DFT results

Crystal & Symmetry & System & Theory & Remark & Result \\
\hline
CaF2-type CoSi2 & - & - & AM05 & - & electronic density of states at the Fermi level N(EF) 0.349 states/eV per atom; average band velocity magnitude at EF 7.459 10⁵ m/s \\
TaMo & Cmmm & - & DFT-PBE & - & electronic density of states at the Fermi level N(EF) 0.713 states/eV per atom \\
FeMnP2Te6 & R3 & atomically thin sheet, 1 layer & DFT (LDA) & doubtful & electronic density of states at the Fermi level N(EF) 0.764 states/eV per atom; spin polarization around the Fermi energy -25.56 %; maximum spin magnetic moment on a single atom 2.840 μ_B \\
TaSi2 & - & film with its surfaces parallel to the (001) planes, about 8 Å thick & MS2 & doubtful & electronic density of states at the Fermi level N(EF) 0.388 states/eV per atom \\